With r2SCAN, we obtain for an In atom (bonded to 6 O; 3.66 Å from the defect) at an O vacancy (charge +2; the missing O was bonded to 4 In; nearest metals In at 2.3 Å, In at 2.5 Å, In at 2.5 Å, In at 2.7 Å and In at 3.7 Å) in In2O3 in the amorphous phase (remark: not checked against measurements; a learned potential made the glass; without the cell's charged background, about 0.2 eV higher per unit of positive charge; with the core hole its sign may differ) an initial-state In 1s binding energy relative to the average for indium in the defect-free film of -0.13 eV and an initial-state contribution to the In 1s binding energy shift, referenced to the same atom with no defect present of 0.11 eV.
Calculations on one added atom of tantalum in B2Hf (P6/mmm, No. 191) (having taken the site of one B, which it pushed off) with r2SCAN yield a Ta site moment, m(Ta) of 0 μB, a trace of the relaxation volume tensor of 33.4 Å^3, a minimum Ta-B distance of 2.00 Å and a minimum Ta-Hf distance of 2.51 Å.
With LAK + Landauer transport, we obtain for the B-doped Σ5 (001) twist grain boundary of fcc Ir (interstitial, 2.71 solute atoms per nm²) (remark: the same calculation in r2SCAN missed its lab check on pure metals' clean boundaries; may not be converged) a solute-induced increase in specific grain boundary resistance of 0.041 fΩ m², an areal resistance of 0.664 fΩ m², an electron reflection coefficient R (mean) of 57.0 % and an area-normalized Landauer conductance of 0.8573 ×10¹⁵ S/m².
Calculations on the intermediate in the aqueous cleavage of the Si-C bond of SiF3-CH2CH2SiH3 (a cluster model of SiC or SiCO) by OH⁻ (3 further explicit waters, etchant at 1 mol/L, associative path; at this point: adduct) with ωB97M-V/SMD//B3LYP-D4 yield a bond order (Wiberg) of the Si–C linkage to the departing fragment of 0.74, an IAO charge on the central Si atom of 1.91 e, an IAO-derived partial atomic charge on the C being displaced of -0.73 e and a Si-O WBO (newly formed bond) of 0.68.
Calculations on the P-on-Se substitutional defect in suspended monolayer 2H-WSe2 subjected to 4% equibiaxial tension with dielectric-dependent range-separated hybrid r2SCAN (remark: such values missed their lab check) yield a (0/-) charge transition level above the VBM of 0.99 eV, a (0/-) charge transition level below the CBM of 0.96 eV and an ε(0/-1) − E_vac of -4.85 eV.
With HSE06 + transition-state theory with r2SCAN prefactors, we obtain for V_O in a-Ga-Zn-O (Ga:Zn = 1:5) (150-atom sample no. 1) (remark: a learned potential made the glass; not checked against measurements) a log₁₀ D_eff (cm² s⁻¹) at 100 °C, accounting for trapping in charge state 0, with the Fermi level at the conduction-band minimum of -20.9, a log₁₀ D_eff (cm² s⁻¹) at 200 °C, accounting for trapping in charge state 0, with the Fermi level at the conduction-band minimum of -16.7, a log₁₀ D_eff (cm² s⁻¹) at 300 °C, accounting for trapping in charge state 0, with the Fermi level at the conduction-band minimum of -14.1 and a log₁₀ D_eff (cm² s⁻¹) at 400 °C, accounting for trapping in charge state 0, with the Fermi level at the conduction-band minimum of -12.2.
Calculations on an O atom (of a hydroxyl; neighbours In at 2.25 Å (which has 6 O), In at 2.27 Å (6 O), In at 2.28 Å (6 O); H at 0.983 Å; 0.98 Å from the defect) at interstitial H (charge +1; as a hydroxyl; nearest metals In at 2.8 Å, In at 2.9 Å, In at 2.9 Å, In at 3.0 Å and In at 3.0 Å) in amorphous multicomponent oxide with In, Ga and Zn cations in a mole ratio of 10:1:1 with r2SCAN with a full core hole (remark: such values missed their lab check; a learned potential made the glass; includes a lasting rearrangement of the glass) yield a change in oxygen K-edge X-ray absorption onset energy from that of the same atom without the defect of 1.64 eV and an O K-edge XAS centroid shift vs. the same atom in the defect-free structure of 1.17 eV.
Calculations on an In_i center in cubic InP (F-43m, No. 216) (net spin 1 μB at charge +2 and 0 μB at charge +1) with r2SCAN (remark: such energies were too low in their lab check) yield an Eem for electron capture at q = +2 (vertical, if radiative) of 0.27 eV, an optical ionization energy (vertical) for electron detrapping from charge +1 of 0.60 eV, a vertical emission energy for radiative hole capture at charge state +1 of 0.43 eV and a vertical optical ionization energy, hole to the valence band, initial charge state +2 of 0.76 eV.
Calculations on the Hf(NH3)F*-to-Hf(NH2)(HF)* step over the Hf/N-terminated HfN(100) facet with RPBE//rev-vdW-DF2 (remark: probably too high; no saddle, and the path may rise further; a reactant or product has no intact minimum) yield a ΔE_max of the proposed path vs. adsorbed reactant of 2.19 eV.
Calculations on the removal of one surface atom as GaBr3(g) on surface formed by adsorbing HBr on bare GaAs(110) at an areal density of 6.7 nm⁻² (1.35 nm² cell) with r2SCAN+rVV10 (remark: not checked against measurements; a rebuilt layer, which a real surface needn't reach; an upper bound) yield an E_rem, lowest value among the sites found, any ligands sourced from the surface of 2.77 eV.
With r2SCAN+rVV10, we obtain for the reaction O-H* + O-AlMe2* → (O)2AlMe* + CH4 (later ligand exchange; following O-H* + AlMe3 → O-AlMe2* + CH4; the grafted Al is bonded to two O and one OH of the surface) on hydroxylated monoclinic-phase HfO2(001) at 7.6 bridging OH per nm² (1.06 nm² cell) (remark: not checked against measurements; other bonds change too) a reaction energy to the separated products of -0.85 eV, an energy change to the adsorbed products, before desorption of -1.12 eV and a desorption energy E_des of the gaseous product of 0.27 eV.
Calculations on the reaction Al(CH3CH(CH2)CH3)2* → Al(CH3CH(CH2)CH3)* + CH3CH(CH2)CH3* on Al/Cu-terminated η2-CuAl(001) (axes b < c < a) with harmonic transition-state theory on RPBE//rev-vdW-DF2 yield a log10(kf/s⁻¹) at 200 °C of 11.1, a log10(kf/s⁻¹) at 300 °C of 11.4, a log10(kf/s⁻¹) at 400 °C of 11.7 and a log10 of the reverse rate constant in s⁻¹ at 300 °C, per site at unit coverages of 6.2.
Calculations on a vacancy of Sn beside an adatom of H in free-standing monolayer 1T-SnS2 with r2SCAN+rVV10 (remark: such values missed their lab check) yield a (+/0) charge transition level above the VBM of 1.35 eV, a (+/0) charge transition level below the CBM of 0.60 eV, an ε(+1/0) − E_vac of -5.76 eV, a (0/-) charge transition level above the VBM of 1.40 eV, a (0/-) charge transition level below the CBM of 0.56 eV and an ε(0/-1) − E_vac of -5.72 eV.
With HSE06, we obtain for (V_O + F) near the interface of In0.5Ga0.5As(110) with overlying Al2O3 (0.3 Å into the amorphous Al2O3 from interface 1, the upper (110) face of In0.5Ga0.5As against Al2O3) (remark: one site in one model) a net spin moment of the cell at charge -1 of 0.00 μB, a nearest-neighbor distance of the F atom, to Al, charge state -1 of 1.781 Å and a Q(F) from IAO analysis, charge state -1 of -0.50 e.
Calculations on an O dangling bond (backed by one Ge) with Cl in place of the O near the interface of GeO2 on Ge(001) (5.0 Å into the amorphous GeO2 from interface 2) with HISS (remark: one site in one model; not checked against measurements) yield a ΔE_rxn for passivation against Cl2 and O2 molecules at a mid-gap EF of Ge (negative exothermic) of -1.33 eV.
Calculations on OZn (P63mc, No. 186) (wurtzite structure, under a constant hydrostatic pressure of 4 GPa, in shear on (0001) along [1-100], other stresses relaxed, stress and strain counted from the hydrostatic state) with r2SCAN yield a relative change in shear-plane spacing at 21% shear strain of 0.5 %, a relative change in shear-plane spacing at 24.5% shear strain of 0.5 %, a relative change in shear-plane spacing at 28% shear strain of 0.5 %, a relative change in shear-plane spacing at 31.5% shear strain of 0.5 % and a relative change in shear-plane spacing at 35% shear strain of 0.5 %.